Simulation summary

According to r2SCAN, a freestanding sheet of SrO4Cl2 has a CBM depth below vacuum of 1.61 eV. At the MS-B86bl level, the (11-20) surface of CsLiTiF6 (P312) (5.3 Å film) shows a CBM depth below vacuum of 3.21 eV.